Calculated properties

At the DFT (PBEsol) level, antipolar orthorhombic (Pbca) ZrO2 with Sn on 6.25% of cation sites and uncompensated O vacancies on 3.12% of O sites (cell and ions relaxed to zero stress, single Zr30Sn2O62 SQS cell) (remark: not checked against measurements) shows a pseudocubic short-axis length of 5.003 Å, a pseudocubic lattice parameter b_pc, with a_pc ≤ b_pc ≤ c_pc of 5.098 Å and a max(a_pc, b_pc, c_pc) of 5.257 Å.
At the DFT-LDA level, tetragonal (P42/nmc) ZrO2 with Gd on 6.25% of the cation sites, Ti on 3.12% of the cation sites and compensating vacancies on 1.56% of the O sites (stress-free, one quasi-random Zr29Gd2TiO63 cell) (remark: not checked against measurements) shows a pseudocubic short-axis length of 5.054 Å, a pseudocubic lattice parameter b_pc, with a_pc ≤ b_pc ≤ c_pc of 5.054 Å and a max(a_pc, b_pc, c_pc) of 5.097 Å.
At the r2SCAN meta-GGA level, tetragonal (P42/nmc) ZrO2 with Ca on 3.12% of the cation sites and compensating vacancies on 1.56% of the O sites (clamped to the polar phase's (001) plane at 0% biaxial strain, in its own lowest orientation, one quasi-random Zr31CaO63 cell) (remark: not checked against measurements) shows a pseudocubic short-axis length of 5.076 Å, a pseudocubic lattice parameter b_pc, with a_pc ≤ b_pc ≤ c_pc of 5.098 Å and a max(a_pc, b_pc, c_pc) of 5.288 Å.
At the r2SCAN meta-GGA level, P42/nmc-phase Hf0.5Zr0.5O2 whose cation sites are 12.5% Y and whose O sites are 3.12% vacant, the vacancies compensating the dopant (film constrained in plane to the (111) net of the polar phase, biaxially strained by -2%, own lowest-energy orientation, alloy modeled by one Hf14Zr14Y4O62 SQS) (remark: not checked against measurements; the tetragonal cell is distorted, and is tetragonal only on average) shows a pseudocubic short-axis length of 5.101 Å, a pseudocubic lattice parameter b_pc, with a_pc ≤ b_pc ≤ c_pc of 5.128 Å and a max(a_pc, b_pc, c_pc) of 5.154 Å.
At the r2SCAN meta-GGA level, magnesium-doped ZrO2 in the polar Pca2_1 phase, Mg on 3.12% of cation sites with compensating V_O on 1.56% of O sites (film constrained in plane to the (111) net of the polar phase, biaxially strained by -3%, own lowest-energy orientation, alloy modeled by one Zr31MgO63 SQS) (remark: not checked against measurements) shows a pseudocubic short-axis length of 5.039 Å, a pseudocubic lattice parameter b_pc, with a_pc ≤ b_pc ≤ c_pc of 5.053 Å and a max(a_pc, b_pc, c_pc) of 5.211 Å.
At the r2SCAN+rVV10 level, monoclinic (P21/c) HfO2 with Lu on 6.25% of the cation sites and compensating vacancies on 1.56% of the O sites (clamped to the polar phase's (001) plane at 0% biaxial strain, in its own lowest orientation, one quasi-random Hf30Lu2O63 cell) (remark: not checked against measurements) shows a pseudocubic short-axis length of 5.029 Å, a pseudocubic lattice parameter b_pc, with a_pc ≤ b_pc ≤ c_pc of 5.238 Å and a max(a_pc, b_pc, c_pc) of 5.261 Å.
According to HSE06 hybrid DFT, Ce-doped t-ZrO2 (P42/nmc) at 6.25% of cation sites, with dopants filling successive neighbouring cation planes perpendicular to the polar-phase b axis (Zr30Ce2O64 supercell, zero stress) (remark: not checked against measurements) has a pseudocubic short-axis length of 5.096 Å, a pseudocubic lattice parameter b_pc, with a_pc ≤ b_pc ≤ c_pc of 5.096 Å and a max(a_pc, b_pc, c_pc) of 5.219 Å.
At the r2SCAN+rVV10 level, Te-doped antipolar orthorhombic Pbca ZrO2 with 12.5% of the cation sites occupied by Te (cell and ions relaxed to zero stress, single Zr28Te4O64 SQS cell) (remark: not checked against measurements) shows a pseudocubic short-axis length of 5.077 Å, a pseudocubic lattice parameter b_pc, with a_pc ≤ b_pc ≤ c_pc of 5.115 Å and a max(a_pc, b_pc, c_pc) of 5.298 Å.